With RPBE//rev-vdW-DF2, we obtain for the reaction 1/2 [RhCl(CO)2]2(g) + 1/2 HCOOH(g) → Rh(s) + 1/2 CO2(g) + 2 CO(g) + HCl(g) (remark: this method missed its lab check, putting depositions too far uphill) a Δ_rG at 200 °C, p_i = 1 bar for every gas of -0.18 eV.